Calculated properties

* NiPd3Se8 (C2/m), sheet, 1L: r²SCAN+D3(BJ) IP 5.54 eV
* vanadium diselenide, sheet: EV93 IP 5.07 eV
* tin ditelluride (110) (Pa-3), 10.6 Å thick film: vdW-DF3-opt2 IP 4.42 eV
* V3SrO8 (100) (C2/m), 12.9 Å thick film: r²SCAN+rVV10 IP 5.27 eV